crystal; space group; case; method; remark; result
C; Fd3̄m; Mg–S complex (MgC–SC), charge -1, spin 1/2, about Cs symmetry; HSE06; "this charge is never the stable one; probably depends on the cell's size"; "combined contribution of all carbon atoms to the net spin magnetisation 0.75 electrons; combined contribution of all magnesium atoms to the net spin magnetisation 0.00 electrons; combined contribution of all sulfur atoms to the net spin magnetisation 0.25 electrons"
4H-SiC; -; Ru interstitial (Ruᵢ), 4H polytype, charge -1, spin 1/2, about C1 symmetry; DD-PBE0 on HSE06 geometries; -; "combined contribution of all carbon atoms to the net spin magnetisation 0.48 electrons; combined contribution of all ruthenium atoms to the net spin magnetisation 0.33 electrons; combined contribution of all silicon atoms to the net spin magnetisation 0.19 electrons"